Calculated properties

1. Ga3Sr3Si2 [Cmcm, no. 63]: r²SCAN reflectivity at 450 nm 47 %, reflectivity at 550 nm 43 %, reflectivity at 633 nm 45 %, reflectivity at 650 nm 44 %
2. antiperovskite MgCo3C [Pm-3m]: r²SCAN reflectivity at 450 nm 54 %, reflectivity at 550 nm 52 %, reflectivity at 633 nm 57 %, reflectivity at 650 nm 57 %
3. RhLa2As2 [P6_3/mmc, no. 194]: r2SCAN+rVV10 reflectivity at 450 nm 31 %, reflectivity at 550 nm 36 %, reflectivity at 633 nm 38 %, reflectivity at 650 nm 38 %
4. Re3Nb2Hf [P4/mmm, no. 123]: r²SCAN reflectivity at 450 nm 51 %, reflectivity at 550 nm 56 %, reflectivity at 633 nm 56 %, reflectivity at 650 nm 57 %
5. Pd8Mg2Se [Immm, no. 71]: r²SCAN reflectivity at 450 nm 52 %, reflectivity at 550 nm 57 %, reflectivity at 633 nm 56 %, reflectivity at 650 nm 57 %
6. Y2Ag2In3 [C2/m]: r²SCAN reflectivity at 450 nm 51 %, reflectivity at 550 nm 56 %, reflectivity at 633 nm 58 %, reflectivity at 650 nm 58 %
7. La4GeSe3 [I4/mmm]: r2SCAN+rVV10 reflectivity at 450 nm 27 %, reflectivity at 550 nm 28 %, reflectivity at 633 nm 28 %, reflectivity at 650 nm 29 %
8. Al3Tb2Ge4 [Cmce, no. 64]: r²SCAN reflectivity at 450 nm 61 %, reflectivity at 550 nm 63 %, reflectivity at 633 nm 63 %, reflectivity at 650 nm 63 %
9. SnY6Se3S2 [C2/m, no. 12]: r²SCAN reflectivity at 450 nm 27 %, reflectivity at 550 nm 31 %, reflectivity at 633 nm 36 %, reflectivity at 650 nm 37 %
10. Zn2Pd8As [Immm, no. 71]: r²SCAN reflectivity at 450 nm 54 %, reflectivity at 550 nm 60 %, reflectivity at 633 nm 62 %, reflectivity at 650 nm 62 %
11. Cr7Se8 [C2/m, no. 12]: r²SCAN reflectivity at 450 nm 20 %, reflectivity at 550 nm 20 %, reflectivity at 633 nm 28 %, reflectivity at 650 nm 31 %
12. AlIr4MgSc2 [P4/mmm, no. 123]: r²SCAN reflectivity at 450 nm 41 %, reflectivity at 550 nm 59 %, reflectivity at 633 nm 62 %, reflectivity at 650 nm 62 %